tetragonal LiCd2AlS4 (No. 121) by DFT (PBEsol) => formation energy from the elements -0.97 eV per atom
monoclinic MgCd3Te3Se (No. 6) by MS1 => me* 0.11 m_0
orthorhombic Sc4PAs3 (No. 65), -1.5% uniaxial strain along [010] by optB88-vdW => calculated band gap Eg 0.00 eV
monoclinic SnGeAs2 (No. 8) by optB88-vdW => ΔE_mix vs. C2/m GeAs and C2/m SnAs 14.69 meV/atom